Simulation summary

When Ag$_{2}$Mg$_{2}$F$_{7}$ (Fd$\bar{3}$m, No. 227) is calculated with r²SCAN, the logarithmic derivative of the magnetic moment with respect to volume is 0.05 and the K is 97.2 GPa.